When a Sn atom (bonded to 4 W of the surface) of reacted SnCl4 (split into Sn (on W) and 4 × Cl (on W)) on clean (110) surface of tungsten (at a coverage of 0.88/nm²) is calculated with r2SCAN+rVV10 (remark: other products may be lower), the minimum Sn–W bond distance to the substrate is 2.73 angstrom, the maximum bond length r_max(Sn–W_surf) is 3.14 angstrom and the height relative to the topmost heavy atom of the surface before adsorption is 2.3 angstrom. When the aqueous oxidation of Si(OSiH3)2(OH)-CH3 (low-k organosilicate cluster model) at its Si-C bond by peracetic acid (PAA) (explicit solvation by 3 extra waters, 1 molar etchant, oxidation in more than one elementary step) is calculated with ωB97M-V/SMD//B3LYP-D4 (remark: this method missed its lab check; probably too high, as this functional overestimates saddles with a long O-O bond), the Gibbs energy of the second transition state relative to the separated reactants (C-O forms, Si-C breaks, O-O breaks and 3 H transfers, 25 °C) is 160.1 kJ/mol. When monoclinic (P21/c) ZrO2 with Mg on 6.25% of the cation sites and W on 6.25% of the cation sites (stress-free, one quasi-random Zr28Mg2W2O64 cell) is calculated with HSE06 hybrid DFT (remark: not checked against measurements), the ε_∞ (mean) is 4.54. We ran r2SCAN+rVV10 on the band of the umbrella of CH3 bonded to O (one mode per cell) at the reacting site before the step OMe* → H2C=O* + H* (earlier: OMe is adsorbed alone) on clean (0001) surface of ruthenium (cell area 1.0 nm²) (remark: not checked against measurements) and found that its absolute IR intensity A per cell (E-field perpendicular to the surface) is 0.6 km/mol. We ran RPBE//rev-vdW-DF2 on atomic H on CH3-precovered (5.2 nm⁻²) Ni/Si-terminated NiSi(111) (surface cell area 1.16 nm²) (remark: the same calculation in rev-vdW-DF2 missed its lab check on clean surfaces) and found that its E_form (ref. H2(g)) is 0.16 eV and its shift in adsorption energy vs. the clean surface (positive if weaker) is 0.69 eV. When interstitial O near the interface of orthorhombic Hf0.5Zr0.5O2(100) on amorphous SiO2 (0.4 Å into the orthorhombic Hf0.5Zr0.5O2 from interface 2, bonded to 1 Hf + 1 Si + 1 Zr at charge +2, bonded to 1 Hf + 1 Si + 1 Zr at charge -2) is calculated with HSE06 hybrid DFT (remark: one site in one model; a metastable level; the defect moves or rebonds away from this site; this method missed its lab check), the thermodynamic transition level (0/-1) with respect to the valence band maximum of orthorhombic Hf0.5Zr0.5O2 is 3.37 eV, the E_C − ε(0/-1) for orthorhombic Hf0.5Zr0.5O2 is 2.20 eV, the 0/-1 CTL referenced to the VBM of amorphous SiO2 is 3.82 eV, the E_c − E(0/-1), amorphous SiO2 is 3.66 eV, the thermodynamic transition level (-1/-2) with respect to the valence band maximum of orthorhombic Hf0.5Zr0.5O2 is 1.47 eV and the E_C − ε(-1/-2) for orthorhombic Hf0.5Zr0.5O2 is 4.09 eV. When an In atom (with a share of the trapped electrons; neighbours O at 2.17, 2.30, 2.33 and 2.58 Å; nearest metal In at 3.02 Å; 1.56 Å from the defect) at an O vacancy holding one H (charge -1; as H on metal; the missing O was bonded to 2 In and 1 Ga; nearest metals In at 1.6 Å, In at 2.1 Å, Ga at 2.4 Å, Zn at 3.6 Å and In at 3.9 Å) in amorphous In-Ga-Zn-O (In:Ga:Zn = 10:1:1) is calculated with r2SCAN meta-GGA (remark: such values missed their lab check, which had only other elements; a learned potential made the glass; it may ionize in a larger cell; metals trap two of the electrons, and in HSE06 such forms are almost never as stable as charge +1; the sign means little, as η is near 1), the quadrupole coupling constant C_Q of ¹¹⁵In is 214 MHz and the asymmetry η_Q of the quadrupole coupling tensor is 0.99. When the etch step (*N)2SiF2 + HF(g) + H2O(g) → (*N)SiF3 + *NH + H2O(g) (HF breaking the Si-N back bond, with H2O as the proton's relay; once the site has reacted with 1 HF) on (10-10) surface of β-Si3N4 terminated by NH2 (4.5 nm⁻²) and NH (4.5 nm⁻²) (1.32 nm² surface cell) is calculated with RPBE//r2SCAN+rVV10 (remark: not checked against measurements; other bonds change too), the E(separated products) − E(separated reactants) at the best site found is -0.79 eV. When Co on Ti's site in rutile TiO2 (P42/mnm) (charge -1, spin 2, about D2h symmetry, nucleus: O with 2 Ti at 1.90 Å and 1 Co at 2.01 Å, 2.01 Å from the atom with the most spin, mean of 4 alike) is calculated with PBEsol on HSE06 geometries (remark: the ground state is unsure), the ¹⁷O Fermi contact term is -12.0 MHz, the anisotropic ¹⁷O hyperfine coupling constant b (A∥ = a + 2b) is -2.55 MHz, the ¹⁷O quadrupolar coupling constant C_Q is -1.76 MHz and the atomic spin population (Voronoi partitioning) is 0.130 electrons. When the band of the antisymmetric deformation of CH3 bonded to C (mixed with the scissor of CH2 bonded to C and N; 4 modes per cell) at the reacting site after the step O-SiMe3* + SiH2(NEt2)2 → O-SiH2(NEt2)* + SiMe3(NEt2) (earlier: SiMe3(NMe2) binds at O-H and loses NMe2 as HNMe2) on α-cristobalite SiO2(101) with a single-silanol density of 4.9 nm⁻² (cell area 1.6 nm²) is calculated with r2SCAN+rVV10 (remark: such values missed their lab check in r2SCAN+rVV10; the product may have lower forms), the min. harmonic freq. in the band is 1476 cm⁻¹, the upper end of the band's harmonic frequency range is 1494 cm⁻¹, the harmonic IR band position for out-of-plane polarization is 1483 cm⁻¹ and the harmonic frequency for in-plane polarization is 1490 cm⁻¹. When W at the Σ11 (332)[1-10] symmetric tilt grain boundary in fcc Cu (one solute atom per 1.20 nm²) is calculated with RPBE (remark: the same calculation in r2SCAN missed its lab check), the segregation energy at the preferred site with respect to the substitutional position in bulk Cu (negative = exothermic) is -0.09 eV. When Si at the As position paired with a Ga monovacancy in zinc-blende GaAs (F-43m, cubic) (charge -1, spin 1/2, about Cs symmetry, nucleus: Ga with 4 As at 2.45 to 2.48 Å, 6.04 Å from the atom with the most spin, mean of 2 alike) is calculated with DD-PBE0 on HSE06 geometries (remark: this charge is never the stable one; the isotropic part lacks core polarization), the ⁶⁹Ga isotropic hyperfine coupling is 64.2 MHz and the anisotropic part (A∥ − a_iso)/2 of the ⁶⁹Ga hyperfine interaction is 4.60 MHz.